Calculated properties

Calculations on MoRh2Al in P4/mmm with HSE06 yield a bulk elastic modulus of 262 GPa.
Calculations on Na2LiAgBe4Sb4 in C2/m with PBEsol yield an electron band mass of 0.38 m₀.
Calculations on Sb2O5 in Fdd2 (+1% biaxial strain in the (001) plane) with PBEsol yield an ε_s of 10.3. Experimentally, Sb2O5 (phase not stated) has a static permittivity of 20 (anodic passive film on the metal).
Calculations on Sc3Au2Sn3 in P-62m with PET-OMat-S (machine-learned potential) yield a lowest zone-centre optic mode frequency (negative when imaginary) of 59.94 cm-1.